When a (110) slab of RbInS2 (rubidium indium sulfide) (I-42d) (slab thickness = 10.4 Å) is calculated with PBEsol, the surface energy is 0.37 J m-2.
When a (11-20) slab of HfMoN2 (hafnium molybdenum nitride) (P-6m2) (slab thickness = 8.9 Å) is calculated with SevenNet-l3i5 (machine-learned potential), the surface energy is 1.49 J m-2.
When a (11-20) slab of wurtzite BeTe (slab thickness = 8.0 Å) is calculated with SevenNet-0 (machine-learned potential), the surface energy is 0.38 J m-2.
We ran SevenNet-l3i5 (machine-learned potential) on the (11-20) surface of MnCo (P-6m2) (8.5 Å film) and found that its surface energy is 3.00 J m-2.
We ran r2SCAN+rVV10 on the (11-20) surface of MgCdS2 (P3m1) (6.1 Å film) and found that its surface energy is 0.66 J m-2.
We ran r2SCAN on a (10-10) slab of hcp Hf (slab thickness = 5.5 Å) (remark: doubtful: it includes the strain energy of another functional's geometry) and found that its surface energy is 2.11 J m-2.
When a (11-20) slab of AlLiPI (R3m) (slab thickness = 6.3 Å) is calculated with r2SCAN+D3(BJ) (remark: doubtful: it includes the strain energy of another functional's geometry), the surface energy is -0.18 J m-2.
We ran PET-OMat-S (machine-learned potential) on a (11-20) slab of GaVGe2 (gallium vanadium germanide) (P3m1) (slab thickness = 8.2 Å) and found that its surface energy is 0.39 J m-2.
When the (111) surface of Co (Fm-3m) (4.0 Å film) is calculated with CHGNet 0.3.0 (machine-learned potential), the surface energy is 1.37 J m-2. In the lab, Co (Fm-3m) shows a mean surface energy of 2.282 J/m² (high temperature, near melting point).
When a (001) slab of GaAl2As3 (gallium aluminum arsenide) (Immm) (slab thickness = 5.6 Å) is calculated with LDA, the surface energy is 1.15 J m-2.
We ran PBE on a (010) slab of CoWP (cobalt tungsten phosphide) (Pnma) (slab thickness = 5.6 Å) and found that its surface energy is 2.44 J m-2.
We ran PBEsol on the (11-20) surface of LaYO3 (P-3m1) (3.8 Å film) and found that its surface energy is 1.03 J m-2.